Calculated properties

Crystal  Space group  System  Functional  Remark  Result
hexagonal Hf₅Si₃  P6₃/mcm  -  DFT-LDA  -  average DOS within approximately ±0.4 eV of the Fermi level 0.501 states/eV per atom
orthorhombic SnInAg₆  Pmm2  Mg_In center, 1 in 4  DFT (PBE)  -  average DOS within approximately ±0.4 eV of the Fermi level 0.301 states/eV per atom
rhombohedral MgCaGe₂Si₂  R3m  -  RPBE  -  average DOS within approximately ±0.4 eV of the Fermi level 0.206 states/eV per atom
VWS4  P-6m2  neutral W vacancy, 24-atom cell  PBE+D3(BJ)  -  average DOS within approximately ±0.4 eV of the Fermi level 0.591 states/eV per atom; spin polarization near the Fermi level -6.23 %; total magnetic moment per cell 2.885 Bohr magnetons; maximum site-projected spin moment 0.661 Bohr magnetons
SiSn  P3m1  Bi substituting for Sn (site 1 of 3), 1 in 12  DFT-LDA  doubtful  average DOS within approximately ±0.4 eV of the Fermi level 0.245 states/eV per atom
cubic GaInAu  F4̄3m  Pb_In center, 1 in 8  DFT (PBEsol)  doubtful  average DOS within approximately ±0.4 eV of the Fermi level 0.314 states/eV per atom
CoSnO3  R32  -  DFT (PBEsol)  doubtful  average DOS within approximately ±0.4 eV of the Fermi level 0.591 states/eV per atom; spin polarization near the Fermi level -91.88 %
tetragonal MnCuSb  I4̄m2  Cd_Sb center, 1 in 8  DFT-LDA  -  average DOS within approximately ±0.4 eV of the Fermi level 0.375 states/eV per atom; spin polarization near the Fermi level -6.73 %; total magnetic moment per cell 0.132 Bohr magnetons; maximum site-projected spin moment 4.199 Bohr magnetons
hexagonal ZrSSe  P6̄m2  Cl_Se center, 1 in 8  PBE+D3(BJ)  -  average DOS within approximately ±0.4 eV of the Fermi level 0.334 states/eV per atom
orthorhombic Sn₂Ag₃Li₃  Pmm2  In_Sn center (site 1 of 2), 1 in 8  DFT (PBE)  -  average DOS within approximately ±0.4 eV of the Fermi level 0.284 states/eV per atom
BaRh2  Fd-3m  neutral Ba vacancy, 24-atom cell  DFT (PBEsol)  doubtful: the average over energy may be far from the value at the Fermi level itself, and can even change the other way  average DOS within approximately ±0.4 eV of the Fermi level 1.538 states/eV per atom
SiC  Cm  B substituting for C (next to 2 C and 2 Si), 1 in 15  DFT (PBE)  -  average DOS within approximately ±0.4 eV of the Fermi level 0.076 states/eV per atom
Ti2HfCN2  Imm2  Nb substituting for Ti (site 2 of 2), 1 in 10  DFT (PBEsol)  -  average DOS within approximately ±0.4 eV of the Fermi level 0.341 states/eV per atom
AlMoB MAB phase  -  C_B center, 1 in 10  DFT (r2SCAN)  -  average DOS within approximately ±0.4 eV of the Fermi level 0.222 states/eV per atom
NbWTe4  P-6m2  neutral Te vacancy (next to 3 Nb), 24-atom cell  DFT (PBEsol)  -  average DOS within approximately ±0.4 eV of the Fermi level 0.266 states/eV per atom
Si4GeC3  P-43m  neutral Ge-on-Si antisite, 32-atom cell  BLYP  -  average DOS within approximately ±0.4 eV of the Fermi level 0.096 states/eV per atom